DFT results

With PBEsol, we obtain for MnPtCu2 (#139) (uniaxially strained by +4.5% along [110]) a volume per atom of 13.0 Å³/atom.

Calculations on CaPbS2 (C2/m) with WC yield a calculated E_g (direct) of 1.899 eV.

Calculations on Ag3SF2 (#12) with PBEsol yield a N(E) within ~0.4 eV of E_F of 0.263 states/eV per atom.

Calculations on Ni2Ru3 (#166) with PBEsol yield a N(E) within ~0.2 eV of E_F of 1.468 states/eV per atom, a G_H of 135.3 GPa, an E_Hill of 350.9 GPa, an elastic stiffness coefficient c11 of 498.7 GPa, an elastic stiffness coefficient c12 of 233.0 GPa and an elastic stiffness coefficient c13 of 146.2 GPa.

Calculations on antiperovskite Sr3SnO (#221) with optPBE-vdW yield a volume per atom of 27.7 Å³/atom.

With r2SCAN, we obtain for HfIrRhNi (#47) a formation enthalpy of -0.70 eV/atom.

Calculations on Ag2Ni5 (#139) with HSE06 (remark: doubtful: the cell isn't fully relaxed) yield a N(E) within ~0.2 eV of E_F of 0.447 states/eV per atom, a spin polarization near the Fermi level of -52.01 % and a max. atomic spin moment m_s of 0.949 μ_B.

Calculations on Mg3Cu2Sn (#123) with HSE06 yield a bulk modulus B_0 of 56 GPa.